| formula | space group | case | method | remark | result |
|---|---|---|---|---|---|
| Sc4TaCd5 | P4/mmm | - | PBEsol | - | density of states within about 0.2 eV of the Fermi level 0.946 states/eV per atom; shear modulus (Hill average) 29.47 GPa; Young's modulus (Hill average) 79.28 GPa; elastic constant C11 90.60 GPa; elastic constant C12 79.31 GPa; elastic constant C13 82.48 GPa |
| Ni3Sb | Pm-3m | - | HSE06 | - | density of states within about 0.2 eV of the Fermi level 0.529 states/eV per atom |
| Ti2H3Br3 | Amm2 | - | rev-vdW-DF2 | - | density of states within about 0.2 eV of the Fermi level 0.390 states/eV per atom; spin polarisation near the Fermi level 48.79 %; largest spin moment on one atom 0.233 μB |
| Pd2Se3 | R-3m | - | LDA | - | density of states within about 0.2 eV of the Fermi level 0.537 states/eV per atom |
| copper(II) cyanamide | R-3m | - | r2SCAN+D3(BJ) | - | density of states within about 0.2 eV of the Fermi level 0.483 states/eV per atom; mean Fermi velocity 3.923 10⁵ m/s |
| Zr3TiAs4 | P3m1 | P = 7.5 GPa | HSE06 | - | density of states within about 0.2 eV of the Fermi level 0.241 states/eV per atom |
| D022 NbPd3 | I4/mmm | at 8 GPa | WC | - | density of states within about 0.2 eV of the Fermi level 0.463 states/eV per atom; mean Fermi velocity 4.622 10⁵ m/s |
| NiFe3O6 | Cmmm | -3% strain applied along the [001] axis | MS0 | - | density of states within about 0.2 eV of the Fermi level 0.170 states/eV per atom; spin polarisation near the Fermi level -28.00 %; largest spin moment on one atom 4.005 μB |
| Co2Pd2Mn | I4mm | - | HSE06 | - | density of states within about 0.2 eV of the Fermi level 0.365 states/eV per atom; spin polarisation near the Fermi level -44.94 %; largest spin moment on one atom 3.989 μB |
| dititanium carbide | P-3m1 | - | MS1 | - | density of states within about 0.2 eV of the Fermi level 0.718 states/eV per atom; mean Fermi velocity 2.690 10⁵ m/s |
| Ni5PbAs | P4/mmm | - | HISS | - | density of states within about 0.2 eV of the Fermi level 0.373 states/eV per atom |
| Ta2PdS6 | C2/m | +2% isotropic strain within the (100) plane | vdW-DF-C09 | - | density of states within about 0.2 eV of the Fermi level 0.109 states/eV per atom |
| VZr2TaSi4 | Pmmm | at 12 GPa | r2SCAN | - | density of states within about 0.2 eV of the Fermi level 0.409 states/eV per atom |
| Sn5Si3 | P-4m2 | - | LDA | - | density of states within about 0.2 eV of the Fermi level 0.110 states/eV per atom |
| Nb2Ni3Si4 | P-3m1 | - | OFR2 | - | density of states within about 0.2 eV of the Fermi level 0.388 states/eV per atom |
| VCu | P4/mmm | - | M06-SX | - | density of states within about 0.2 eV of the Fermi level 0.485 states/eV per atom; mean Fermi velocity 7.301 10⁵ m/s |
| ZrRhPdPt | Pmmm | - | WC | - | density of states within about 0.2 eV of the Fermi level 0.764 states/eV per atom; mean Fermi velocity 3.315 10⁵ m/s |
| Sc2NbMo3 | R-3m | - | r2SCAN | - | density of states within about 0.2 eV of the Fermi level 1.241 states/eV per atom; shear modulus (Hill average) 43.88 GPa; Young's modulus (Hill average) 120.2 GPa; elastic constant C11 221.2 GPa; elastic constant C12 131.4 GPa; elastic constant C13 114.3 GPa |
| ruthenium diselenide | P-3m1 | - | r2SCAN+D3(BJ) | - | density of states within about 0.2 eV of the Fermi level 1.206 states/eV per atom; mean Fermi velocity 2.894 10⁵ m/s; shear modulus (Hill average) 19.17 GPa; Young's modulus (Hill average) 52.33 GPa; energy relative to the pyrite structure 345.9 meV/atom; Poisson's ratio (Hill average) 0.365 |
| Cs2WOBr5 | I4mm | - | PBEsol | doubtful: a missing or small moment may come from starting with too little spin, or none | density of states within about 0.2 eV of the Fermi level 0.418 states/eV per atom |
| Mg5Zr4 | I4/mmm | +1% biaxial strain in the (110) plane | r2SCAN+D3(BJ) | - | density of states within about 0.2 eV of the Fermi level 0.603 states/eV per atom; energy relative to the unstrained cell 1.275 meV/atom; mean in-plane stress, positive in tension 0.913 GPa |
| iron monosilicide | P21/c | uniaxially strained by +1.6% along [100], zero transverse strain | vdW-DF2 | - | density of states within about 0.2 eV of the Fermi level 0.915 states/eV per atom; spin polarisation near the Fermi level -46.76 %; largest spin moment on one atom 0.945 μB; energy relative to the unstrained cell 2.915 meV/atom; uniaxial stress, positive in tension 4.885 GPa |
| V2SiP2S2 | P-6m2 | - | PBEsol | - | density of states within about 0.2 eV of the Fermi level 0.458 states/eV per atom |
| scandium digermanide | Cmcm | - | HSE06 | - | density of states within about 0.2 eV of the Fermi level 0.315 states/eV per atom |
| ZnAuSb | P63mc | +3% biaxial strain in (0001), no Poisson relaxation | r2SCAN | - | density of states within about 0.2 eV of the Fermi level 0.287 states/eV per atom |
| Hf2NbMo3 | R-3m | +1% isotropic strain within the (0001) plane | r2SCAN+SOC | - | density of states within about 0.2 eV of the Fermi level 0.564 states/eV per atom |
| Hf6ZrTiP2 | P4/mmm | - | r2SCAN | - | density of states within about 0.2 eV of the Fermi level 0.606 states/eV per atom; spin polarisation near the Fermi level -12.71 %; largest spin moment on one atom 0.965 μB |
| YRuAu | Imma | lattice parameters set to YRuIr values | PBEsol | - | density of states within about 0.2 eV of the Fermi level 0.788 states/eV per atom |
| Rh3Co4Ru | Cm | - | HSEsol | - | density of states within about 0.2 eV of the Fermi level 0.466 states/eV per atom; spin polarisation near the Fermi level -38.51 %; largest spin moment on one atom 2.296 μB |
| BaAuP | P-6m2 | - | LDA | - | density of states within about 0.2 eV of the Fermi level 0.147 states/eV per atom |
| Sc3Pt2In | P4/mmm | - | LDA+SOC | - | density of states within about 0.2 eV of the Fermi level 0.726 states/eV per atom |
| Hf5Pb | Cmmm | lattice parameters set to Nb5Pb values | PBEsol | - | density of states within about 0.2 eV of the Fermi level 1.193 states/eV per atom |